Simulation summary

1. Cmc21 Ge2ON2(010) on R-3c IrF3(10-11), fit 2: r²SCAN+rVV10 with HSE06 band edges valence offset (film less substrate) -0.388 eV, conduction offset (film less substrate) 0.840 eV
2. film of orthorhombic PtGeSe(010) on orthorhombic Cs$_2$P$_3$(111): r²SCAN+rVV10 with HSE06 band edges valence offset (film less substrate) -0.455 eV, conduction offset (film less substrate) -0.946 eV
3. film of cubic GaAs(110) on cubic BP(110): r²SCAN+rVV10 with HSE06 band edges valence offset (film less substrate) 0.0152 eV, conduction offset (film less substrate) -0.629 eV
4. film of cubic Si(111) on rhombohedral Al$_6$Ge$_5$(11$\bar{2}$0): r²SCAN+rVV10 with HSE06 band edges valence offset (film less substrate) -0.269 eV, conduction offset (film less substrate) 0.0397 eV